Computed values

Calculations on the (100) surface of BaLa2O4 (Fd-3m) with r²SCAN (remark: may be polar) yield a surface energy of 1.04 J/m².
Calculations on Nb4Sc4Ba7KO24 (P-43m) with PBEsol yield an E_form of -3.12 eV per atom.
Calculations on a neutral nitrogen vacancy in Y3LaN4 (Pmn21) with r²SCAN yield a vacancy-induced Δμ_tot of 0.00 Bohr magnetons.
Calculations on V6GeSi (Pm-3) with r²SCAN yield an E_form of -0.45 eV per atom.
Calculations on Bi12Ta3ReO28 (P1) with HSE06 yield a density ρ of 9.25 g/cm3.
Calculations on CaTh2Sb3 (Immm) with r²SCAN yield an E_form of -1.19 eV per atom.
With r2SCANh, we obtain for Mg2Ag3SbO6 (C2/m) a net magnetic moment μ of 0.00 μB/atom.
With r²SCAN, we obtain for RuLiO3 (C2/m) a surface energy weighted by Wulff facet area fractions of 0.58 J/m², a percentage area of the main crystallographic form in the equilibrium habit of 60 %, an equilibrium morphology flatness of 3.35, an equilibrium crystal shape (ECS) elongation of 1.12 and an equilibrium morphology sphericity of 0.71.
Calculations on Al4Nb4Si4C11 (R-3m) with r²SCAN yield a G-modulus of 170 GPa and a Young's modulus of 410 GPa.
With r²SCAN, we obtain for Ga4Co8Sc18GeSi (P4/mmm) a G-modulus of 49 GPa and a Young's modulus of 124 GPa.
With r²SCAN, we obtain for Zr3Se (P42/n) a net magnetic moment μ of 0.00 μB/atom.
With r²SCAN, we obtain for Zn2O4Se (P213) an E_form of -1.29 eV per atom.
Calculations on the (001) surface of PdAu (I41/amd) with r²SCAN yield a surface energy of 1.48 J/m².
Calculations on the (211) surface of HfNiAl (Imma) (no spin) with r²SCAN yield a vacuum work function of 4.09 eV.
Calculations on ZnMg2O3 (P-3m1) with HSE06 yield a HSE06 Fermi surface complexity factor for electrons of 1, a HSE06 electron effective mass along the lightest direction of 0.34 m_0, a largest principal electron effective mass (HSE06) of 0.34 m_0, an assured Fermi surface complexity factor for electrons from HSE06 of 1, an assured m*_DOS,e (HSE06) of 0.33 m_0 and a minimum vertical separation between the two lowest conduction bands near the CBM (HSE06, up to 5 eV) of 3.22 eV.
Calculations on AlSc2YO6 (Cmc21) with r²SCAN yield a net magnetic moment μ of 0.00 μB/atom.